Simulation summary

When an atomically thin sheet of hexagonal boron nitride (BN) (space group P-6m2) (4 layers thick) is calculated with DFT (LDA) (remark: doubtful), the ionisation energy is 6.1 eV. We ran DFT-PBEsol on an atomically thin sheet of InSbTe3 (remark: doubtful) and found that its ionisation energy is 5.2 eV. We ran HSE06@PBE on the (001) surface of YNbO4 (space group P2/c) (7.9 Å film) and found that its ionisation energy is 8.4 eV. When the (010) facet of monoclinic GST-225 (Ge2Sb2Te5) (space group Cm) (t_film = 12.0 Å) is calculated with AM05, the ionisation energy is 4.4 eV. When an atomically thin sheet of Pt3SeS5 is calculated with DFT-PBE (remark: doubtful), the ionisation energy is 6.3 eV. We ran PBE+D4 on an atomically thin sheet of Ga3Te2Se (remark: doubtful) and found that its ionisation energy is 5.0 eV. When rhombohedral ordered In0.5Al0.5Sb(11-20) surface (space group R3m) (t_film = 9.1 Å) is calculated with DFT-PBE, the ionisation energy is 4.7 eV. When monoclinic sodium nickelate(100) surface (t_film = 5.0 Å) is calculated with DFT-PBEsol (remark: doubtful: the cells may differ in a second way, such as a distortion that only some of them made, so their differences needn't come from the stated change), the ionisation energy is 6.5 eV. When a sheet of SnSb2Se2Te2 (space group R3m) (1 layer) is calculated with PBE+D3(BJ) (remark: doubtful), the ionisation energy is 5.1 eV. We ran BLYP on the (110) surface of zinc-blende AlAs (space group F-43m) (10.1 Å film) and found that its ionisation energy is 5.1 eV. Experiment gives AlAs (F-43m) an ionisation energy of 6 eV. We ran vdW-DF-C09 on the (100) surface of Pb5S4Se (space group I4/mmm) (8.3 Å film) and found that its ionisation energy is 4.5 eV. We ran RPBE on the (001) facet of hessite (silver(I) telluride) (t_film = 7.7 Å) and found that its ionisation energy is 4.3 eV. We ran r2SCAN+D3(BJ) on tetragonal Al3P2As(100) surface (space group I-4m2) (t_film = 9.9 Å) and found that its ionisation energy is 5.8 eV. We ran HSE06@PBE on an atomically thin sheet of hexagonal ordered GaTe0.5Se0.5 (space group P6_3mc) (3 layers thick) (remark: doubtful) and found that its ionisation energy is 4.8 eV. When rhombohedral ordered Sn0.25Ge0.75(11-20) surface (space group R3m) (H-passivated thin film, t = 6.4 Å) is calculated with DFT-PBEsol, the ionisation energy is 4.6 eV. We ran DFT-r2SCAN on beta-cristobalite silicon dioxide(110) surface (space group I-42d) (t_film = 8.8 Å) and found that its ionisation energy is 8.4 eV. Experimentally, SiO2 (amorphous) has an ionisation energy of 9.4 eV. When tetragonal SrAgSF(100) surface (space group P4/nmm) (t_film = 6.1 Å) is calculated with rev-vdW-DF2, the ionisation energy is 3.8 eV. We ran HSEsol on the neutral Se vacancy (V_{Se}) in a sheet of GeAsSe (24-atom supercell) (remark: doubtful) and found that its ionisation energy is 6.2 eV. We ran TPSS on tetragonal Al2GaAs3(100) surface (space group I-4m2) (t_film = 4.0 Å) and found that its ionisation energy is 5.5 eV. When the (110) surface of zinc-blende HgSe (space group F-43m) (4.3 Å film) is calculated with DFT-HSE06, the ionisation energy is 5.8 eV. When HgSe (F-43m) is measured, the ionisation energy is 5.8 eV (photoelectric threshold). When a slab cut parallel to the (001) plane of rubidium tetrahydroborate (RbBH4) (approximately 10 Å thick, indexed in the ordered unit cell, with Cl on the outermost H sites) is calculated with optB88-vdW, the ionisation energy is 3.6 eV. When chalcopyrite silver aluminium telluride(110) surface (t_film = 8.8 Å) is calculated with HSE06@PBE, the ionisation energy is 5.8 eV. When the (11-20) surface of wurtzite MgO (space group P63mc) (5.0 Å film) is calculated with DFT-PBEsol, the ionisation energy is 5.4 eV. Experimentally, MgO (Fm-3m) has an ionisation energy of 9.1 eV (UPS). When the (11-20) surface of wurtzite CuCl (space group P63mc) (7.7 Å film) is calculated with PBE+D3(BJ), the ionisation energy is 4.3 eV.